Simulation summary

* InAl3Sb4 in Pmm2, interstitial H: the study of a defect (r2SCAN+rVV10, against HSE06's band edges) defect's formation energy in mid-gap, under the growth that favours it 1.33 eV
* Mg₂SnSiP₄ in I4̄, no. 82, substitutional aluminum impurity at the silicon site (AlSi): the study of a defect (r2SCAN+rVV10, against HSE06's band edges) defect's formation energy in mid-gap, under the growth that favours it 0.56 eV
* silicon(IV) sulfide (SiS₂) in P4₂/nmc, no. 137, substitutional phosphorus impurity at the sulfur site (PS): the study of a defect (r2SCAN+rVV10, against HSE06's band edges) defect's formation energy in mid-gap, under the growth that favours it 0.89 eV
* Cu₂CdSiSe₄ in I4̄2m, no. 121, hydrogen interstitial (Hᵢ): the study of a defect (r2SCAN, against HSE06's band edges) defect's formation energy in mid-gap, under the growth that favours it 1.78 eV
* ScRhTe in F-43m, interstitial H: the study of a defect (r2SCAN, against HSE06's band edges) defect's formation energy in mid-gap, under the growth that favours it 1.76 eV
* kyawthuite (bismuth antimonate), chlorine interstitial (Clᵢ): the study of a defect (r2SCAN, against HSE06's band edges) defect's formation energy in mid-gap, under the growth that favours it 5.22 eV, mid-gap cost of interstitial Cl from its element 4.02 eV
* CdZnSn₂N₄ in I4̄, no. 82, substitutional oxygen impurity at the nitrogen site (ON): the study of a defect (r2SCAN+rVV10, against HSE06's band edges) defect's formation energy in mid-gap, under the growth that favours it -0.76 eV
* InAlS₃ in P6₁, no. 169, substitutional magnesium impurity at the aluminum site (MgAl): the study of a defect (r2SCAN, against HSE06's band edges, with one trapped carrier's self-interaction removed) defect's formation energy in mid-gap, under the growth that favours it 0.82 eV